DFT results

compound	space group	system	functional	remark	cell volume per atom [Å3/atom]
trigonal ZrSnSe2Te2	P3m1	-	r²SCAN+rVV10	-	28.9
monoclinic Al2HF5	C2	-	PET-OMAD-S (machine-learned potential)	-	10.9
monoclinic V4C2As3P	Pm	-	BEEF-vdW	-	15.1
monoclinic Co3Ni5	P2/m	-	DFT (PBEsol)	-	10.4
tetragonal SrNiZnAl2	I4mm	-	DFT (PBEsol)	-	18.8
trigonal HgCd3SeTe3	P3m1	-	DFT (PBEsol)	-	32.7
NaIrTe2	P63/mmc	+1.5% biaxial strain in the (0001) plane	hybrid DFT (HSE06)	-	26.4
tetragonal SrPtPdGa2	I-4m2	-	PET-OMAD-S (machine-learned potential)	doubtful: it relaxed to a cell whose proportions differ from the given one's by over 8%	19.6